First-principles data

[r²SCAN with semicore states] a-InGaZnO4 obtained at a quenching rate of 270 K ps⁻¹, O atom (bonded to 2 In, 1 Ga and 1 Zn at 1.86 to 2.42 Å), defect-free, melt-quenched sample 7 (remark: such values missed their lab check; a learned potential made the glass): NQCC C_Q for ¹⁷O = 3.49 MHz